Crystal	Space group	Case	expt.	Method	Result
BaSrTi2O6	P4/mmm	-2.4% uniaxial strain along [100]	Ba0.5Sr0.5TiO3 (alloy, Pm-3m): optical gap 3.05 eV (film, spin-coated at 5500 rpm on Si(100), annealed 850 C, reflectance Tauc plot)	HSE06 hybrid DFT	calculated E$_{gap}$ 3.2 eV
trigonal Al$_{4}$GaInN$_{6}$	P3m1	+1.5% biaxial strain in the (0001) plane	-	DFT (PBEsol)	m$_{e}$* 0.27 mₑ